compound	space group	theory	formation energy from the elements [eV per atom]
ordered In0.2Ga0.8P	#44	PET-MAD-S 1.6+D3(BJ) (machine-learned potential)	-0.48
AgInS2	#156	PBEsol	-0.35
Cd6S2Te3Se	#8	PBEsol	-0.46
Zr2NbC2N	#139	MACE-MPA-0 (machine-learned potential)	-0.97
B7N4P3	#119	SCAN+rVV10	-0.60
MgHfN2	#156	PBEsol	-1.44
BaSr2ZnTe4	P2/m	PBEsol	-1.21
CdZnSe2	I-42d	GAM	-0.54